{"formula": "Zn8Ge3SiO16", "sg": "P2", "xc": "r2SCAN", "volume [Å³ per atom]": 10.2}
{"formula": "K2SnCl4", "sg": "Cc", "xc": "r²SCAN+rVV10", "formation energy [eV per atom]": -1.85}
{"formula": "YBiAl2O6", "sg": "Pmn21", "xc": "r2SCAN", "bulk modulus [GPa]": 200}
{"formula": "NiIrPt3Cu9Ga2", "sg": "Pm", "xc": "r²SCAN+rVV10", "computed band gap [eV]": 0.00}
{"formula": "Ni2Cu2Zn3Ge", "sg": "P4/mmm", "xc": "r²SCAN+rVV10", "volume [Å³ per atom]": 12.0}
{"formula": "SrCaPb2O6", "sg": "Pmn21", "case": "neutral missing oxygen atom", "xc": "r²SCAN with the RPA's correction", "energy of a vacancy of O with the RPA's correction [eV]": 2.57}
{"formula": "rocksalt ZnO", "measured": "ZnO (zincite, P63mc): formation enthalpy = -348.28 kJ/mol (298 K)", "xc": "r2SCAN", "formation energy [eV per atom]": -1.53}
{"formula": "SrGeTe2", "sg": "R-3m", "case": "neutral missing tellurium atom, Te-rich", "xc": "r²SCAN+rVV10", "formation energy [eV]": 3.07}
{"formula": "CuAlSi2As4", "sg": "Pmn21", "xc": "r2SCAN", "magnetic moment [μB per atom]": 0.00}
{"formula": "AgAl2", "sg": "Fm-3m", "case": "(210)-oriented surface", "xc": "r2SCAN", "surface energy [J/m²]": 1.00}
{"formula": "Cs2NaCeF6 elpasolite", "xc": "r²SCAN+U", "shear modulus [GPa]": 18, "Young's modulus [GPa]": 47}
{"formula": "Cu2Co2Te5Se", "sg": "Pmmn", "case": "(011)-oriented surface, slab: large", "xc": "r2SCAN", "adsorption energy of O by r2SCAN [eV]": 1.31, "adsorption energy of OH by r2SCAN [eV]": 0.27, "adsorption energy of O less that of OH by r2SCAN [eV]": 1.04}
{"formula": "LiHf2Ti4C3S6", "sg": "C2/m", "xc": "r2SCAN", "shear modulus [GPa]": 42, "Young's modulus [GPa]": 104}
{"formula": "MgMnAl2", "sg": "P4/nmm", "xc": "r2SCAN", "bulk modulus [GPa]": 80}
{"formula": "CaWN2", "sg": "P63/mmc", "xc": "r²SCAN+rVV10", "formation energy [eV per atom]": -1.17}
{"formula": "K2Ba5Nb8O26", "sg": "Cm", "xc": "r2SCAN", "computed band gap [eV]": 2.37}